Computed values

compound, space group, system, method, remark, result
clean 4H-SiC (112̄0), -, "surface Si atom (bonded to 3 C, and to C of the adsorbate; 0.1 Å below the adsorbate-free surface's top heavy atom; Si-C 1.80 to 1.94 Å, Si-adsorbate C 1.88 Å) beside intact adsorbed aniline, adsorption density 0.93 nm⁻²", r2SCAN on r2SCAN+rVV10 geometries, -, "Bader charge of Si (ground state) 2.78 e; Bader charge of Si (with the core hole, counting its charge) 1.92 e"
zinc-blende SiGe, F-43m, "Au on Si's site, an ordered alloy, charge -1, atom: Si with 4 Ge at 2.35 to 2.40 Å, 4.0 Å from the defect", DFT (r2SCAN), the ground state's spin is unsure, Bader charge of Si (ground state) 0.40 e; change in the Bader charge of Si (from the perfect crystal) 0.05 e